At the revPBE+D3 level, palmierite-type Ba3V2O8 (remark: the highest polar mode's) shows an ω_TO(Γ) of 847 cm^-1.
At the HSE06 hybrid DFT level, rutile ZnF2 [P42/mnm] (remark: the highest polar mode's) shows an ω_TO(Γ) of 367 cm^-1.
According to HSEsol, powellite (CaMoO4) (remark: the highest polar mode's) has an ω_TO(Γ) of 824 cm^-1.
According to PBE0, rock-salt NbC [Fm-3m] has an ω_TO(Γ) of 549 cm^-1. Experimentally, it has a zone-centre TO phonon of 17 THz (zone-centre optical mode, TO and LO not distinguished).
At the BLYP level, wurtzite BeO [P6_3mc] (remark: the highest polar mode's) shows an ω_TO(Γ) of 686 cm^-1. Experimentally, it has a zone-centre TO phonon of 678 cm⁻¹ (wurtzite, A1, Raman spectroscopy).
At the RPBE level, tetragonal CaWO4 [I4_1/a] (remark: the highest polar mode's) shows an ω_TO(Γ) of 760 cm^-1.
At the rev-vdW-DF2 level, B1 CaSe shows an ω_TO(Γ) of 182 cm^-1. Experiment gives it a zone-centre TO phonon of 168 cm⁻¹.
At the BEEF-vdW level, zinc-blende CuCl [F-43m] shows an ω_TO(Γ) of 109 cm^-1. In experiments on CuCl (F-43m), the zone-centre TO phonon is 155 cm⁻¹ (zincblende, infrared lattice spectra).
According to r2SCAN+D3, tetragonal NdVO4 [I4_1/amd] (remark: the highest polar mode's) has an ω_TO(Γ) of 818 cm^-1.
At the MS2 level, zincblende GaSb shows an ω_TO(Γ) of 224 cm^-1. Experiment gives it a zone-centre TO phonon of 226 cm⁻¹ (infrared reflection band edges).
At the PBE0 level, monoclinic Li3NiCoMnO6 [C2] (remark: the highest polar mode's) shows an ω_TO(Γ) of 634 cm^-1.
According to r2SCAN+D4, CuAs2O4 [P42/mbc] (remark: the highest polar mode's) has an ω_TO(Γ) of 752 cm^-1.
At the BLYP level, WOCl4 [I4] (remark: the highest polar mode's) shows an ω_TO(Γ) of 829 cm^-1.
According to HSE06+D3, cubic HgTe [F-43m] has an ω_TO(Γ) of 117 cm^-1. Experimentally, HgTe (F-43m) has a zone-centre TO phonon of 118 cm⁻¹ (300 K).
According to DFT (PBEsol), orthorhombic Ag2WO4 [Pnn2] (remark: the highest polar mode's) has an ω_TO(Γ) of 864 cm^-1.
According to optB88-vdW, CsCl-type TlBr [Pm-3m] has an ω_TO(Γ) of 41.3 cm^-1. Experimentally, it has a zone-centre TO phonon of 43 cm⁻¹ (table mostly at 300 K).